Simulation summary

According to PBE, Au₃Hf in Pmmn has a unit cell dimension a of 4.860 angstrom, a b of 6.107 angstrom and a c lattice constant of 4.956 angstrom.